Simulation summary

Formula  Space group  Case  Functional  Remark  d_NN(K–P) at q = -1 [angstrom]
Al1 In1 P2  #115  K interstitial (K_i)  DD-RSH-CAM  this charge state isn't settled  2.84